First-principles data

compound, space group, case, functional, remark, result
RuO4 adsorbed on bare Al(111), -, "coverage 0.91 per nm², intact", r2SCAN+rVV10, "at best metastable, as a reacted form is lower in r2SCAN+rVV10", Φ(with adsorbate) − Φ(without adsorbate) 0.85 eV; magnitude of the net Hirshfeld spin moment on the adsorbate 0.84 μ_B
Nb on Hf's site in a stack of amorphous HfO2 between TiN(001) electrodes, -, "at interface 1, 2.1 Å away from the last atomic plane of the electrode, bonded to 1×N and 5×O, 8.6×10¹³ cm⁻²", r2SCAN, one site in one model, "number of electrons transferred from the defect to the electrode (Bader) -0.28; distance from the Nb atom to its nearest bonded neighbour, O 1.940 Å; qB(Nb), the net Bader charge 2.16 e"
wurtzite-type Al0.67Sc0.33N(0001) capacitor with Ti-terminated TiN(111) electrodes at zero bias, -, "8 cation planes thick, ordered alloy with zigzag chains of the rarer cation, rock-salt TiN strained to fit the film, abrupt single-domain model, with Ta in place of the metal of the electrode's first plane at its top interface, polarized away from the top interface, planes counted from the interface that the polarization points away from", r2SCAN+rVV10, not checked against measurements; the electrode is strained by up to 5.6%; an electrode reconstructed, mean Bader charge per cation in cation plane 7 2.22 e; mean Bader charge per cation in cation plane 8 1.71 e
glassy GeSe, -, "reaction Ge-Se + H2 → Ge-H + H-Se of one molecule with one Ge-Se bond, one site picked for a low-lying product, d(Ge–Se) = 2.4 Å, ∠Ge–Se–Ge = 94°, attacked Ge bound to 4 Se, leaving Se to 2 Ge", r2SCAN+rVV10, "barely checked against measurements; a learned potential made the glass; probably about 0.2 eV too low, to judge by coupled cluster on molecules", ΔE‡ (relative to the separated gas molecule and glass) 1.77 eV; activation energy relative to the molecule's lowest-energy state next to the bond 1.59 eV
rock-salt MgO, -, "Li-for-Mg substitution neighboring a Na-for-Mg substitution (LiMg–NaMg), charge 0, spin 1, about C2v symmetry, nucleus: Na with 6 O at 2.20 to 2.27 Å, part of the defect, 2.27 Å from the atom with the most spin", HSE06, "HSE06, which gave the structure, may spread the hole too far; the isotropic part lacks core polarization", ²³Na Fermi contact term -3.71 MHz; anisotropic HFCC b for Na-23 (A_parallel = a + 2b) -1.06 MHz
amorphous indium-zinc oxide (1:3 In:Zn), -, "O atom (bonded to 4 Zn at 1.91 to 2.01 Å), melt-quench model no. 7, without defects", r2SCAN with semicore states, such values missed their lab check; a learned potential made the glass, ¹⁷O QCC (C_Q) -2.04 MHz
outward migration of atomic phosphorus at the silicon-terminated (011) surface of IrSi, -, "a, b, c labelled so that b < a < c, 1.3 P atoms per square nanometre, from the lowest-energy site no deeper than 2.15 Å to the lowest-energy site on the surface", BEEF-vdW + harmonic transition-state theory on rescaled rev-vdW-DF2 geometries and vibrations, "not checked against measurements; a host atom moved far off its site; metastable, as a structure with a displaced host atom lies over 1 eV lower; a lower route may have been missed; the saddle leads to a state with a displaced host atom", base-10 logarithm of the rate constant in s⁻¹ at 200 °C 10.6; base-10 logarithm of the rate constant in s⁻¹ at 300 °C 11.0; base-10 logarithm of the rate constant in s⁻¹ at 400 °C 11.3
amorphous In-Ga-Zn oxide (In:Ga:Zn = 1:2:1), -, "In atom (bonded to 5 O at 2.07 to 2.29 Å), defect-free, quenched sample 8", r2SCAN with semicore states, "such values missed their lab check, which had only other elements; a learned potential made the glass", ¹¹⁵In quadrupolar coupling constant C_Q 420 MHz
Ge, Fd-3m, "ordered alloy with Mg on 1 of 16 Ge sites, neutral Ge15Mg cell of symmetry F-43m, in tension along [111], other stresses relaxed", HSE06 on r2SCAN geometries, on a coarse k-mesh that may miss the band edges, bandgap between the highest occupied and lowest unoccupied states at the maximum of the r2SCAN stress–strain curve (zero if the guest species contributes free carriers) 0.00 eV
gaseous Mg(iPr-amd), -, "name: (N,N'-diisopropylacetamidinato)magnesium", binary-encounter-Bethe (BEB) theory on G0W0 levels//ωB97X-D3(BJ), not checked against measurements, "σ_ion (total, electron impact, 8 eV) 0.833 Å²; σ_ion (total, electron impact, 10 eV) 1.90 Å²; σ_ion (total, electron impact, 12 eV) 3.16 Å²; σ_ion (total, electron impact, 15 eV) 6.33 Å²; σ_ion (total, electron impact, 20 eV) 13.0 Å²; σ_ion (total, electron impact, 30 eV) 22.4 Å²"
2H-AlN, -, "Ta-for-Al substitution (TaAl), charge +1, spin 1/2, about Cs symmetry, nucleus: Al with 4 N at 1.88 to 1.91 Å, 3.26 Å from the atom with the most spin", HSE06, -, quadrupole coupling constant CQ(²⁷Al) 2.07 MHz; asymmetry parameter of the electric-field-gradient (EFG) tensor 0.58; local spin population from Voronoi analysis 0.013 electrons; spin-up minus spin-down s occupation in the atom's PAW sphere 0.003 electrons; site-projected net spin of p character (PAW sphere) 0.005 electrons; atomic d spin population ρd (PAW sphere) 0.002 electrons
α-cristobalite SiO2(101) slab with single (Q3) silanols at a coverage of 4.9 nm⁻², -, "O atom (in C3H9O4Si; bonded to C and Si; accepting an H bond from O) of the adsorbed product of the step O-SiHMe(OEt)* + O3 → O-SiH(OEt)(OOOMe)* (earlier: SiHMe(OEt)2 binds at O-H and loses OEt as EtOH), 0.61 nm⁻² coverage", HSE06 ΔSCF on r2SCAN+rVV10 geometries, not checked against measurements; the product may have lower forms, core-level O 1s binding-energy shift (relative to O bonded to C and Si in gaseous SiHMe(OEt)2) 0.54 eV
amorphous Ga-Zn oxide (Ga:Zn = 1:1), -, "O atom (bonded to 1 Ga and 2 Zn; to 1 Ga and 3 Zn without the defect; 1.69 Å from the defect) at interstitial H (charge +1; as a hydroxyl; nearest metals Zn at 2.2 Å, Ga at 2.3 Å, Zn at 2.4 Å, Zn at 2.6 Å and Ga at 2.6 Å)", r2SCAN, such values missed their lab check; a learned potential made the glass, ¹⁷O QCC (C_Q) -3.38 MHz; EFG tensor asymmetry 0.84
aqueous cleavage of the Si-O bond of Si(OH)2F-OH by two HF, -, "3 additional explicit water molecules, 1 M preassociated etchant, associative pathway", DLPNO-CCSD(T)/CBS//B3LYP-D4 plus ωB97M-V/SMD solvation, this method missed its lab check; the change with temperature is unreliable, "log₁₀(k_TST/s⁻¹) per bond (80 °C, [preassociated etchant] = 1 M) 3.4"
monoclinic ZrO2, P21/c, "Cl on O's site next to La on Zr's site, charge -1, spin 1/2, on the O site with 3 Zr at a mean 2.09 Å, about C1 symmetry, nucleus: Zr with 6 O at 2.05 to 2.30 Å and 1 Cl at 2.49 Å, with the most spin", HSE06, "hardly checked against measurements for such a metal; much of the isotropic part may be the PAW potential's error; the isotropic part is numerically unsure by about 3 MHz; the orbital term is left out, and may be large; the isotropic part lacks core polarization", ⁹¹Zr isotropic hyperfine coupling constant 62.1 MHz
wurtzite GaN, P63mc, "Ca on Ga's site next to Ge on Ga's site, charge +1, spin 1/2, about C1 symmetry", DD-PBE0 on HSE06 geometries, -, sum of Ca atomic spin populations 0.04 electrons; sum of Ga atomic spin populations -0.02 electrons; sum of Ge atomic spin populations 0.00 electrons; sum of N atomic spin populations 0.98 electrons